DFT results

BiGaF6 (space group R-3) | DFT-HSE06 | computed least direct gap: 6.97 eV